Relaxed structures from a DFT study of Sb on As's site at the As core of the 30° Shockley partial in GaAs (F-43m)

They can include metastable forms and reference structures, such as a clean host or a free molecule. Learned potentials proposed many of the starting structures, and made any amorphous part.

The defect in the dipole's cell (As287Ga288Sb, charge -2), relaxed in r2SCAN:
576
Lattice="21.4436 -19.6645 0.9696 20.3312 19.6645 -0.8532 0 0 16.0337" pbc="T T T"
As 12.493 9.407 -0.359
Ga 28.728 10.23 -0.286
As 17.198 6.133 -0.184
As 24.154 6.125 -0.152
Ga 19.517 6.943 -0.152
Ga 26.46 6.941 -0.206
As 19.49 9.396 -0.163
As 26.43 9.39 -0.208
Ga 14.827 10.215 -0.233
Ga 21.807 10.211 -0.156
As 14.851 12.676 -0.205
Ga 17.262 3.678 -0.122
Ga 24.22 3.673 -0.1
As 21.807 12.665 -0.119
Ga 17.183 13.487 -0.131
Ga 24.12 13.485 -0.145
As 24.142 15.937 -0.064
Ga 15.222 0.404 0.029
As 17.24 15.942 -0.045
Ga 19.569 16.776 -0.016
As 12.978 -0.456 0.101
Ga 26.858 -2.858 0.237
Ga 12.982 -2.921 0.277
As 29.293 -6.936 0.405
Ga 10.742 -6.315 0.445
As 31.64 -3.584 0.396
Ga 31.621 -6.066 0.496
As 10.753 -3.915 0.455
As 8.396 -7.006 0.601
Ga 6.114 -2.89 0.746
Ga 33.996 -2.805 0.862
As 6.129 -0.418 0.92
Ga 3.887 0.429 0.97
As 41.182 -0.424 1.101
Ga 38.906 0.414 1.161
As 4.215 2.877 1.221
As 34.156 -0.363 1.279
Ga 6.586 3.67 1.31
As 6.638 6.136 1.389
Ga 34.488 3.748 1.507
As 34.528 6.189 1.536
Ga 8.985 6.92 1.567
Ga 11.326 10.252 1.62
As 11.46 2.837 1.697
As 32.187 2.997 1.675
As 13.702 6.147 1.723
Ga 29.909 6.998 1.671
As 29.896 9.433 1.693
Ga 13.768 3.693 1.801
As 27.623 6.135 1.791
Ga 16.026 6.955 1.806
As 16.005 9.41 1.785
As 22.96 9.387 1.844
Ga 18.328 10.218 1.839
Ga 25.27 10.199 1.806
As 25.257 12.643 1.841
Sb 9.575 -0.61 1.926
As 18.443 2.858 1.906
As 25.382 2.857 1.91
Ga 20.749 3.673 1.917
Ga 27.678 3.681 1.85
As 20.683 6.125 1.861
Ga 22.993 6.937 1.853
As 18.338 12.673 1.876
Ga 20.658 13.49 1.896
As 23.221 -0.42 2.049
As 30.038 -0.407 1.955
Ga 18.608 0.407 2.047
Ga 25.519 0.404 2.01
As 20.698 15.944 1.979
Ga 23.014 16.779 1.964
As 16.331 -0.42 2.071
Ga 11.916 0.443 2.089
As 18.721 -16.787 2.212
Ga 21.037 -15.957 2.185
As 21.045 -3.685 2.188
Ga 16.424 -2.873 2.197
Ga 23.355 -2.871 2.192
As 21.105 -13.501 2.256
Ga 16.5 -12.668 2.312
Ga 23.428 -12.685 2.272
As 16.504 -10.22 2.333
As 23.45 -10.227 2.295
Ga 18.813 -9.405 2.29
Ga 25.777 -9.418 2.346
As 18.792 -6.953 2.271
As 25.767 -6.959 2.312
Ga 14.17 -6.168 2.332
Ga 21.102 -6.139 2.257
As 14.141 -3.719 2.276
As 28.049 -3.678 2.285
Ga 30.369 -2.82 2.321
Ga 11.893 -9.471 2.444
Ga 28.092 -6.136 2.382
Ga 32.165 0.657 2.377
As 30.449 -10.263 2.489
As 11.89 -7.047 2.451
As 32.79 -6.934 2.537
Ga 9.577 -3.157 2.459
Ga 7.229 -6.211 2.628
As 7.234 -3.781 2.7
Ga 35.131 -6.15 2.758
As 35.184 -3.692 2.845
Ga 37.54 -2.89 2.941
Ga 7.346 0.415 2.938
As 2.779 -0.421 2.968
Ga 0.512 0.419 3.03
As 37.775 -0.436 3.153
Ga 35.497 0.366 3.248
As 7.781 2.832 3.317
As 35.612 2.855 3.462
Ga 10.184 3.563 3.642
As 10.164 6.061 3.6
Ga 33.382 6.995 3.563
Ga 31.083 3.852 3.691
As 31.051 6.265 3.681
Ga 12.49 6.929 3.702
As 12.493 9.407 3.651
Ga 28.739 10.229 3.72
As 14.953 2.855 3.844
As 28.841 2.864 3.843
As 17.2 6.133 3.826
Ga 26.465 6.952 3.801
As 19.492 9.397 3.846
As 26.435 9.399 3.799
Ga 14.825 10.221 3.778
As 14.844 12.684 3.808
As 21.918 2.855 3.934
Ga 17.262 3.678 3.891
Ga 24.218 3.673 3.909
As 24.16 6.126 3.855
Ga 19.517 6.943 3.859
Ga 21.808 10.214 3.853
As 21.813 12.667 3.888
Ga 17.177 13.49 3.885
Ga 24.126 13.49 3.862
As 24.163 15.941 3.933
Ga 22.058 0.403 4.044
Ga 28.911 0.384 3.98
As 17.229 15.945 3.978
Ga 19.559 16.777 4.002
As 19.767 -0.415 4.066
As 26.627 -0.42 4.058
Ga 15.169 0.404 4.059
As 22.177 -16.784 4.181
Ga 17.574 -15.963 4.235
Ga 24.515 -15.959 4.204
As 17.579 -3.687 4.213
As 24.531 -3.692 4.221
Ga 19.877 -2.867 4.182
As 12.907 -0.43 4.151
As 17.639 -13.504 4.301
As 24.585 -13.5 4.278
Ga 19.951 -12.684 4.27
As 19.967 -10.227 4.294
Ga 15.35 -9.407 4.349
Ga 22.284 -9.412 4.295
As 15.329 -6.961 4.336
As 22.267 -6.957 4.272
Ga 17.63 -6.138 4.275
Ga 24.587 -6.146 4.299
Ga 12.963 -2.894 4.259
Ga 26.847 -2.865 4.254
Ga 26.926 -12.704 4.359
As 13.051 -10.238 4.44
As 26.953 -10.235 4.364
As 29.297 -6.936 4.412
As 31.655 -3.584 4.401
Ga 29.286 -9.413 4.467
Ga 10.728 -6.233 4.458
Ga 31.626 -6.068 4.503
As 10.716 -3.814 4.478
As 8.402 -6.998 4.606
Ga 6.142 -2.876 4.74
Ga 34.035 -2.845 4.856
As 6.235 -0.424 4.943
Ga 32.25 0.653 4.861
Ga 3.976 0.41 4.964
As 41.139 -0.423 5.14
Ga 38.856 0.413 5.208
As 4.235 2.867 5.224
As 34.369 -0.431 5.278
Ga 6.611 3.641 5.33
As 6.649 6.116 5.4
Ga 34.509 3.754 5.486
As 34.536 6.193 5.545
As 32.226 2.977 5.639
Ga 8.991 6.916 5.57
Ga 11.326 10.253 5.628
As 9.447 -0.59 5.69
As 11.421 2.78 5.713
As 13.687 6.121 5.731
Ga 29.905 7.015 5.712
As 29.894 9.448 5.717
Ga 13.727 3.655 5.809
Ga 27.67 3.689 5.829
As 27.619 6.143 5.8
Ga 16.012 6.941 5.812
As 16 9.4 5.792
Ga 18.326 10.211 5.847
Ga 25.277 10.215 5.814
As 25.273 12.663 5.847
As 30.24 -0.35 5.949
As 18.442 2.86 5.918
As 25.376 2.858 5.92
Ga 20.749 3.674 5.928
As 20.686 6.128 5.87
Ga 22.997 6.943 5.859
As 22.967 9.395 5.852
As 18.342 12.666 5.882
Ga 20.662 13.489 5.902
Ga 25.482 0.405 6.047
As 20.713 15.942 5.981
Ga 23.032 16.779 5.961
As 16.316 -0.416 6.083
As 23.195 -0.421 6.075
Ga 11.615 0.327 6.111
Ga 18.598 0.409 6.056
As 18.711 -16.788 6.225
Ga 21.031 -15.959 6.197
As 21.04 -3.686 6.203
Ga 16.405 -2.869 6.206
Ga 23.349 -2.872 6.205
As 21.103 -13.501 6.267
Ga 16.505 -12.663 6.32
Ga 23.427 -12.682 6.283
As 16.505 -10.215 6.346
As 23.453 -10.224 6.303
Ga 18.813 -9.402 6.302
As 18.788 -6.951 6.285
As 25.777 -6.951 6.318
Ga 14.159 -6.143 6.34
Ga 21.099 -6.139 6.269
As 14.114 -3.694 6.279
As 28.074 -3.66 6.29
Ga 30.398 -2.783 6.32
Ga 25.781 -9.413 6.353
Ga 28.104 -6.123 6.387
As 30.451 -10.266 6.495
Ga 11.884 -9.439 6.456
As 11.874 -7.008 6.457
As 32.787 -6.933 6.548
Ga 9.545 -2.871 6.462
Ga 7.246 -6.169 6.63
As 7.259 -3.736 6.706
Ga 35.127 -6.147 6.779
As 35.17 -3.688 6.881
Ga 37.522 -2.878 6.962
As 2.819 -0.422 6.952
Ga 7.622 0.32 7.002
Ga 0.551 0.419 7.022
As 37.695 -0.419 7.208
Ga 35.404 0.444 7.337
As 7.808 2.797 7.339
As 35.597 2.901 7.482
Ga 10.171 3.582 7.639
As 10.168 6.073 7.609
Ga 33.376 6.994 7.57
Ga 31.084 3.734 7.676
As 31.071 6.185 7.678
Ga 12.491 6.932 7.708
As 12.496 9.408 7.658
Ga 28.731 10.256 7.728
As 14.936 2.852 7.85
As 28.813 2.888 7.84
As 17.194 6.131 7.833
Ga 26.462 6.952 7.812
As 26.434 9.403 7.808
Ga 14.828 10.216 7.785
As 14.854 12.677 7.813
Ga 28.997 0.443 7.913
As 21.917 2.855 7.945
Ga 17.247 3.675 7.898
Ga 24.22 3.677 7.919
As 24.156 6.13 7.866
Ga 19.513 6.942 7.866
As 19.492 9.397 7.854
Ga 21.809 10.215 7.861
As 21.815 12.669 7.896
Ga 17.185 13.488 7.888
Ga 24.13 13.496 7.866
As 24.165 15.946 7.943
As 26.7 -0.409 8.033
As 17.247 15.943 7.974
Ga 19.579 16.775 8.004
As 12.836 -0.427 8.134
As 19.737 -0.415 8.086
Ga 15.108 0.399 8.052
Ga 22.032 0.402 8.065
As 22.188 -16.784 8.184
Ga 24.526 -15.961 8.2
As 17.56 -3.683 8.224
As 24.541 -3.685 8.226
Ga 19.863 -2.867 8.193
Ga 17.577 -15.959 8.25
As 17.64 -13.501 8.311
As 24.59 -13.502 8.282
Ga 19.953 -12.683 8.279
As 19.971 -10.226 8.301
Ga 22.288 -9.41 8.303
As 15.313 -6.952 8.345
As 22.273 -6.955 8.279
Ga 17.618 -6.135 8.287
Ga 24.593 -6.141 8.305
Ga 12.935 -2.875 8.278
Ga 26.859 -2.857 8.254
Ga 26.93 -12.703 8.358
As 26.954 -10.235 8.369
Ga 15.34 -9.402 8.357
As 29.294 -6.938 8.42
As 31.64 -3.585 8.412
As 13.036 -10.226 8.45
Ga 29.286 -9.415 8.472
Ga 10.707 -6.167 8.453
Ga 31.621 -6.068 8.513
As 10.672 -3.742 8.454
As 8.397 -6.976 8.612
Ga 6.143 -2.869 8.745
Ga 33.996 -2.807 8.88
As 6.258 -0.413 8.93
Ga 3.993 0.414 8.957
As 41.194 -0.426 9.135
Ga 38.916 0.412 9.188
As 4.238 2.872 9.228
As 34.154 -0.365 9.297
Ga 6.612 3.65 9.314
As 6.648 6.124 9.401
Ga 34.489 3.746 9.524
As 34.531 6.186 9.552
Ga 8.99 6.921 9.575
Ga 11.328 10.252 9.635
As 11.414 2.791 9.715
As 32.188 2.997 9.691
As 13.686 6.124 9.74
Ga 29.911 7.011 9.687
As 29.893 9.45 9.708
As 9.429 -0.558 9.804
Ga 13.719 3.659 9.816
As 27.625 6.143 9.807
Ga 16.011 6.942 9.822
As 16.001 9.401 9.802
Ga 25.275 10.215 9.822
As 18.43 2.857 9.924
As 25.385 2.86 9.927
Ga 20.74 3.67 9.935
Ga 27.68 3.687 9.866
As 20.68 6.124 9.878
Ga 22.992 6.942 9.87
As 22.965 9.394 9.861
Ga 18.326 10.215 9.856
As 18.343 12.671 9.893
As 25.27 12.663 9.855
Ga 20.665 13.492 9.911
As 30.039 -0.408 9.97
Ga 25.522 0.406 10.026
As 20.717 15.947 9.996
Ga 23.041 16.783 9.973
As 16.249 -0.412 10.097
As 23.226 -0.419 10.064
Ga 11.605 0.343 10.123
Ga 18.549 0.405 10.07
As 18.726 -16.789 10.23
Ga 21.043 -15.96 10.201
As 21.045 -3.686 10.204
Ga 16.384 -2.863 10.219
Ga 23.355 -2.871 10.208
As 21.109 -13.504 10.273
Ga 16.501 -12.666 10.328
Ga 23.432 -12.687 10.288
As 16.505 -10.217 10.347
As 23.453 -10.229 10.311
Ga 18.814 -9.404 10.307
As 18.792 -6.953 10.286
As 25.769 -6.959 10.326
Ga 21.102 -6.139 10.273
As 14.091 -3.686 10.294
As 28.051 -3.68 10.301
Ga 30.37 -2.82 10.338
Ga 25.779 -9.418 10.358
Ga 14.145 -6.134 10.352
Ga 28.093 -6.137 10.397
Ga 32.164 0.657 10.393
As 30.451 -10.262 10.504
Ga 11.87 -9.401 10.462
As 11.843 -6.954 10.467
Ga 9.529 -2.855 10.473
As 32.791 -6.934 10.554
Ga 7.242 -6.174 10.64
As 7.257 -3.743 10.71
Ga 35.132 -6.149 10.775
As 35.186 -3.692 10.862
Ga 37.543 -2.891 10.957
As 2.855 -0.416 10.972
Ga 0.566 0.416 11.045
Ga 7.56 0.375 10.968
As 37.774 -0.438 11.17
Ga 35.496 0.365 11.265
As 7.782 2.829 11.342
As 35.615 2.852 11.477
Ga 10.154 3.584 11.63
As 10.163 6.075 11.618
Ga 33.379 7.002 11.567
Ga 31.084 3.854 11.705
As 31.051 6.268 11.694
Ga 12.489 6.929 11.716
As 12.494 9.407 11.668
Ga 28.739 10.237 11.737
As 17.19 6.125 11.842
Ga 26.466 6.956 11.817
As 26.435 9.405 11.815
Ga 14.825 10.22 11.794
As 14.846 12.684 11.824
As 14.926 2.848 11.859
As 21.918 2.854 11.948
As 28.842 2.865 11.857
Ga 17.245 3.668 11.909
Ga 24.219 3.674 11.924
As 24.161 6.128 11.871
Ga 19.51 6.939 11.875
As 19.49 9.394 11.862
Ga 21.808 10.214 11.869
As 21.817 12.668 11.905
Ga 17.179 13.49 11.899
Ga 24.132 13.493 11.877
Ga 28.913 0.384 11.995
As 17.234 15.945 11.993
As 24.172 15.947 11.957
Ga 19.566 16.777 12.013
As 19.761 -0.417 12.063
As 26.63 -0.421 12.072
Ga 15.056 0.397 12.093
Ga 22.055 0.402 12.051
As 22.19 -16.785 12.195
Ga 17.577 -15.964 12.25
Ga 24.528 -15.964 12.206
As 17.57 -3.687 12.218
As 24.534 -3.693 12.235
Ga 19.871 -2.868 12.194
As 12.751 -0.434 12.191
As 17.642 -13.506 12.314
As 24.591 -13.504 12.292
Ga 19.954 -12.685 12.284
As 19.97 -10.229 12.308
Ga 22.286 -9.413 12.31
As 15.323 -6.956 12.339
As 22.27 -6.958 12.286
Ga 17.627 -6.138 12.286
Ga 24.589 -6.146 12.314
Ga 12.927 -2.879 12.308
Ga 26.849 -2.866 12.27
Ga 26.929 -12.698 12.36
As 13.046 -10.227 12.431
As 26.954 -10.231 12.376
Ga 15.348 -9.403 12.358
As 29.297 -6.935 12.428
As 31.655 -3.583 12.417
Ga 29.287 -9.412 12.481
Ga 10.681 -6.135 12.49
Ga 31.627 -6.067 12.519
As 10.633 -3.679 12.503
As 8.39 -6.987 12.624
Ga 6.16 -2.897 12.755
Ga 34.034 -2.845 12.872
As 6.325 -0.435 12.927
Ga 32.247 0.654 12.876
Ga 4.039 0.417 12.983
As 41.152 -0.422 13.14
Ga 38.865 0.414 13.217
As 4.243 2.876 13.24
As 34.366 -0.431 13.293
Ga 6.601 3.681 13.322
As 6.645 6.143 13.411
Ga 34.509 3.754 13.496
As 34.536 6.192 13.548
Ga 8.989 6.926 13.585
Ga 11.327 10.256 13.644
As 11.385 2.784 13.728
As 32.225 2.978 13.654
Ga 29.905 7.01 13.726
As 29.893 9.443 13.73
Ga 13.719 3.642 13.829
Ga 27.67 3.687 13.844
As 13.677 6.111 13.751
As 27.619 6.141 13.815
Ga 16.006 6.933 13.83
As 15.997 9.394 13.808
Ga 25.273 10.206 13.833
As 18.442 2.857 13.928
As 25.376 2.857 13.934
Ga 20.75 3.672 13.942
As 20.684 6.125 13.884
Ga 22.995 6.939 13.875
As 22.963 9.391 13.869
Ga 18.323 10.208 13.863
As 18.34 12.664 13.898
As 25.262 12.653 13.87
Ga 20.661 13.487 13.917
As 30.239 -0.35 13.966
As 20.71 15.942 13.999
Ga 23.029 16.779 13.979
As 16.323 -0.423 14.06
As 23.198 -0.423 14.082
Ga 18.604 0.406 14.05
Ga 25.484 0.403 14.059
As 18.715 -16.787 14.24
Ga 21.036 -15.96 14.209
As 21.042 -3.688 14.211
Ga 16.409 -2.875 14.217
Ga 23.351 -2.874 14.217
Ga 11.616 0.367 14.24
As 21.105 -13.502 14.281
Ga 16.506 -12.665 14.331
Ga 23.429 -12.683 14.295
As 23.453 -10.225 14.319
Ga 18.815 -9.405 14.314
As 18.791 -6.954 14.293
As 25.777 -6.951 14.334
Ga 21.101 -6.14 14.282
As 14.119 -3.71 14.289
As 28.074 -3.66 14.307
Ga 30.398 -2.783 14.336
As 16.507 -10.218 14.353
Ga 11.884 -9.451 14.447
Ga 25.781 -9.412 14.367
As 11.874 -7.019 14.432
Ga 14.164 -6.159 14.352
Ga 28.104 -6.122 14.404
As 30.451 -10.259 14.514
As 32.787 -6.931 14.564
Ga 9.534 -3.003 14.616
Ga 7.236 -6.2 14.657
As 7.228 -3.764 14.746
Ga 35.127 -6.147 14.794
As 35.17 -3.687 14.896
As 2.824 -0.418 14.948
Ga 37.521 -2.877 14.975
Ga 0.551 0.42 15.022
Ga 7.345 0.411 15.01
As 9.53 -0.618 15.216
As 37.693 -0.416 15.214
Ga 35.402 0.447 15.348
As 7.761 2.841 15.347
As 35.595 2.905 15.496
As 10.158 6.076 15.63
Ga 33.379 6.981 15.575
Ga 10.16 3.588 15.658
Ga 31.083 3.73 15.692
As 31.071 6.18 15.693
Ga 12.489 6.93 15.726
Ga 28.995 0.442 15.929
As 14.953 2.85 15.865
As 28.811 2.886 15.856
As 26.696 -0.409 16.049
As 21.919 2.852 15.959
As 19.752 -0.418 16.082
Ga 22.042 0.4 16.071
As 22.185 -16.784 16.2
Ga 24.52 -15.959 16.216
As 17.575 -3.692 16.229
As 24.54 -3.686 16.242
Ga 19.874 -2.869 16.203
Ga 17.577 -15.957 16.264
As 17.639 -13.5 16.325
As 24.587 -13.501 16.298
Ga 19.952 -12.683 16.294
As 19.97 -10.226 16.317
Ga 22.287 -9.41 16.319
As 22.272 -6.954 16.295
Ga 17.627 -6.143 16.296
Ga 24.593 -6.142 16.322
Ga 26.924 -12.695 16.374
As 13.042 -10.244 16.444
As 26.951 -10.229 16.387
Ga 15.345 -9.417 16.368
As 15.325 -6.969 16.351
Ga 29.285 -9.412 16.491
